Simulation summary

| Crystal | Symmetry | System | Method | Remark | Result |
|---|---|---|---|---|---|
| SiCl3OH adsorbed on tetragonal MoSi2(110) with mixed Mo/Si termination | - | - | rev-vdW-DF2 | - | zero-point energy change on adsorption -0.01 eV; net Bader charge on the adsorbate -0.91 e; work function change on adsorption (one adsorbate per 1.25 nm²) 0.25 eV; highest harmonic wavenumber of the adsorbate 3710 cm-1 |
| surface-bound C2H6 on silicon-terminated CoSi2(111) | - | - | detailed balance with unit sticking on r2SCAN+rVV10//rev-vdW-DF2 | the same calculation in rev-vdW-DF2 missed its lab check on binding energies | log10 of the desorption rate constant in s⁻¹ (200 °C) 12.0; log10 of the desorption rate constant in s⁻¹ (300 °C) 12.2; log10 of the desorption rate constant in s⁻¹ (400 °C) 12.3 |
| WH2* + H* -> WH* + H2* on W (110) | - | - | r2SCAN+rVV10//rev-vdW-DF2 | this method puts whole depositions too far uphill | reaction energy (each species adsorbed separately) 1.43 eV |
| a free-standing (11-20) film of 2 cation layers cut from α (corundum, R-3c) Ga2O3 | - | indexed on a 5.0 × 5.0 × 13.4 Å cell, bare | HSE06 on r2SCAN+rVV10 geometries | not checked against measurements; it may have no barrier to the lower form; only metastable; the k-mesh can miss a band edge | electron affinity (from the bulk band edge, mean of both faces) 4.43 eV |
| monoclinic HfO2 | P21/c | Be on Hf's site | DFT (r2SCAN) | this charge state isn't settled | distance from the Be atom to its nearest neighbour, O (charge +2) 1.68 Å; displacement of the Be atom from the lattice site (charge +2) 0.83 Å; distance from the Be atom to its nearest neighbour, O (charge +1) 1.60 Å; displacement of the Be atom from the lattice site (charge +1) 0.96 Å; distance from the Be atom to its nearest neighbour, O (charge -1) 1.53 Å; displacement of the Be atom from the lattice site (charge -1) 1.08 Å |
| Ru_1/α-MoO3(010) (adatom on the bare support) | - | prior to any reaction with the substrate | rev-vdW-DF2 | the same calculation in r2SCAN+rVV10 missed its lab check | binding energy against the free atom (positive if bound) 4.20 eV |
| TiSi2 | Cmcm | interstitial Si | PBEsol + transition-state theory with r2SCAN vibrations | the same calculation in r2SCAN missed its lab check on diffusion in compounds | log10 of the defect's own diffusion coefficient in cm²/s at 300 °C (along b) -13.0 |
| a-Si3N4 with an areal density of 4.3 per nm² for NH2 and 4.3 per nm² for NH | - | reaction RuO4 → RuO4* (in which the surface's Si-N bond parts) at a full inhibitor layer of methanesulfonic acid (bound by MeSO3H + NH2* → CH3SO3* + NH3; 3.4 per nm²), less one molecule per cell,, A = 1.16 nm² per cell | HSE06-D3(BJ)//r2SCAN+rVV10 | not checked against measurements; a structure isn't fully relaxed; from a constrained structure, not a true saddle; its edge-sharing tetrahedra may be unusually reactive; one patch of a glass that a learned potential made; the slab has a lower form | transition-state energy (relative to the separated reactants) 2.82 eV; activation barrier (from the adsorbed state) 3.48 eV; shift of the transition-state energy by the inhibitor (inhibited less uninhibited surface, each at its best site) 2.26 eV |